intermediate of the gas-phase reaction Al(CH3CH(CH3)O)(CH3)2 + Si(NH2)(OSiH3)3 → Al(CH3)2(NH2) + Si(OSiH3)3(OCH(CH3)2), singlet, with both the old and the new bonds; second reactant: a molecular model of an amino group on oxide; surface modeled: silicon oxynitride by ωB97X-D3(BJ) -> Si–O separation for the bond created by the reaction 1.75 Å, Mayer bond order (MBO) of the Si–O bond created during the reaction 0.77
first transition state in the aqueous cleavage of the Si-O bond of Si(OH)3-OGe(OH)3 (a cluster model of SiGe's oxide) by water, 3 further explicit waters, in pure water, associative path; at this point: Si-O forms by B3LYP-D4/C-PCM -> Si–O(leaving group) distance 1.635 Å, magnitude of the imaginary vibrational frequency 145 cm^-1, silicon–oxygen separation along the forming bond 2.261 Å, bond angle between the attacking and departing groups 84 degrees
gaseous Si(OEt)2⁺, doublet, cation of: diethoxosilicon by ωB97X-D3(BJ) -> center–ligand internuclear distance R(Si–O) 1.571 Å, oxygen–silicon–oxygen angle 116 degrees
first transition state in the aqueous cleavage of the Si-O bond of Si(CH=CH2)(OH)2-OSiH3 (a cluster model of a low-k film or a silane's monolayer) by acid hydrolysis with H3O⁺, 3 further explicit waters, etchant at 1 mol/L, associative path; at this point: Si-O forms and 2 H transfers by B3LYP-D4/C-PCM -> Si–O(leaving group) distance 1.827 Å, magnitude of the imaginary vibrational frequency 475 cm^-1, silicon–oxygen separation along the forming bond 1.963 Å, bond angle between the attacking and departing groups 176 degrees
the fourth transition state in the aqueous cleavage of the Si-O bond of SiF3-OSi(OH)2F (a cluster model of SiO2) by HF with H3O⁺, 3 further explicit waters, etchant at 1 mol/L, its parts already together, associative path; at this point: Si-O breaks by B3LYP-D4/C-PCM -> Si–O(leaving group) distance 2.979 Å, magnitude of the imaginary vibrational frequency 52 cm^-1
post-reaction complex of the ligand exchange Si(OCH3)4 + AlH3 → SiH(OCH3)3 + AlH2(CH3O) in the gas phase, spin multiplicity 1 by ωB97X-D3(BJ) -> Si-O bond length (bond that breaks during the reaction) 1.90 Å, Si–O Mayer BO (bond cleaved in the reaction) 0.60, Al-H bond length (bond that breaks during the reaction) 3.71 Å, Al–H Mayer BO (bond cleaved in the reaction) 0.00, Si–H separation for the bond created by the reaction 1.49 Å, Mayer bond order (MBO) of the Si–H bond created during the reaction 0.98
the transition state of the gas-phase reaction Si(CH3)3(OCH3) + cyclo[NHSiH2NHSiH2] → Si(CH3)3(cyclo[NSiH2NHSiH2]) + CH3OH, singlet path; second reactant: a molecular model of a silazane ring of two Si; surface modeled: silicon nitride by ωB97X-D3(BJ) -> bond-breaking Si···O distance 2.06 Å, MBO of the breaking Si–O bond 0.54, bond-breaking H···N distance 1.16 Å, MBO of the breaking H–N bond 0.56, interatomic distance R(Si-N) of the incipient bond 1.90 Å, BO_Mayer(Si–N) of the forming bond 0.73
second transition state in the aqueous cleavage of the Si-O bond of Si(OH)F2-OSiH3 (a cluster model of SiO2) by HF2⁻ with NH4⁺, 3 further explicit waters, etchant at 1 mol/L, its parts already together, associative path; at this point: Si-F forms and 3 H transfers by B3LYP-D4/C-PCM -> Si–O(leaving group) distance 1.702 Å, magnitude of the imaginary vibrational frequency 136 cm^-1, silicon–fluorine separation along the forming bond 2.234 Å, bond angle between the attacking and departing groups 177 degrees
the second intermediate in the aqueous cleavage of the Si-O bond of Si(OH)2F-OSi(OH)3 (a cluster model of SiO2) by HF with HCl, 3 further explicit waters, etchant at 1 mol/L, its parts already together, associative path; at this point: adduct by B3LYP-D4/C-PCM -> Si–O(leaving group) distance 1.880 Å
second transition state in the aqueous cleavage of the Si-O bond of Si(OH)3-OH by water, 3 further explicit waters, in pure water, associative path; at this point: 2 H transfers by B3LYP-D4/C-PCM -> Si–O(leaving group) distance 1.709 Å, magnitude of the imaginary vibrational frequency 673 cm^-1
third transition state in the aqueous cleavage of the Si-O bond of Si(OPO(OH)2)(OSiH3)2-OSiH3 (a cluster model of SiO2) by HF2⁻, 3 further explicit waters, etchant at 1 mol/L, associative path; at this point: Si-O breaks by B3LYP-D4/C-PCM -> Si–O(leaving group) distance 2.205 Å, magnitude of the imaginary vibrational frequency 103 cm^-1
the second intermediate in the aqueous cleavage of the Si-O bond of Si(OSiH3)3-OH (a cluster model of SiO2) by HF2⁻ with NH4⁺, 3 further explicit waters, etchant at 1 mol/L, its parts already together, associative path; at this point: adduct by B3LYP-D4/C-PCM -> Si–O(leaving group) distance 1.835 Å, Si-F bond length (entering group) 1.736 Å, angle between the newly bound group and the leaving group at the reaction center 178 degrees